{"formula": "kesterite Ag2CdSnS4", "xc": "r2SCAN+rVV10", "net magnetization [μB/atom]": 0.0}
{"formula": "hexagonal Ca2SiO3(CN2)", "sg": "P-62m", "xc": "PBE0", "net magnetization [μB/atom]": 0.0}
{"formula": "orthorhombic Rb4Cu2HgO4", "sg": "Pbam", "xc": "r2SCAN+U", "net magnetization [μB/atom]": 0.0}
{"formula": "orthorhombic SrFeCuAs2", "sg": "Cccm", "xc": "DFT (r2SCAN)", "net magnetization [μB/atom]": 0.0}
{"formula": "CaV2O6", "sg": "C2/m", "xc": "DFT (r2SCAN)", "net magnetization [μB/atom]": 0.0}
{"formula": "Na4Li2Fe3(PO4)4", "sg": "P-1", "xc": "r2SCAN+U", "remark": "the magnetic order is undecided", "net magnetization [μB/atom]": 0.1}
{"formula": "orthorhombic CH2B3N3", "sg": "Pmm2", "xc": "r2SCAN+rVV10", "net magnetization [μB/atom]": 0.0}
{"formula": "tetragonal La4Bi3", "sg": "I4/mmm", "xc": "r2SCAN+rVV10", "remark": "the magnetic order is undecided", "net magnetization [μB/atom]": 0.0}
{"formula": "cubic Ti3ON3", "sg": "I-43m", "xc": "DFT (r2SCAN)", "net magnetization [μB/atom]": 0.0}
{"formula": "rhombohedral PF3", "sg": "R3m", "xc": "HSE06+D3", "net magnetization [μB/atom]": 0.0}
{"formula": "rhombohedral CuBe4O4F", "sg": "R-3m", "xc": "r2SCAN+U", "net magnetization [μB/atom]": 0.0}
{"formula": "rhombohedral SbNOF6", "sg": "R3", "xc": "r2SCAN+rVV10", "net magnetization [μB/atom]": 0.0}
{"formula": "rhombohedral TiNbS3", "sg": "R-3", "xc": "DFT (r2SCAN)", "net magnetization [μB/atom]": 0.0}
{"formula": "tetragonal ZnGa2TiN4", "sg": "I-42m", "xc": "hybrid DFT (HSE06)", "net magnetization [μB/atom]": 0.0}
{"formula": "cubic KSbTe2", "sg": "Fd-3m", "xc": "DFT (r2SCAN)", "net magnetization [μB/atom]": 0.0}
{"formula": "kesterite-type Cu2ZnSiSe4", "xc": "DFT (r2SCAN)", "net magnetization [μB/atom]": 0.0}